Al4Pd3Ru (P4/mmm, #123) was studied in r²SCAN, where its plasma frequency equals 5.76 eV, its rms Fermi velocity equals 7.75 ×10⁵ m/s, its resistivity times mean free path equals 11.9 ×10⁻¹⁶ Ω m², its lowest plasma frequency equals 4.71 eV, its highest plasma frequency equals 6.22 eV and its resistivity times mean free path along best axis equals 10.3 ×10⁻¹⁶ Ω m².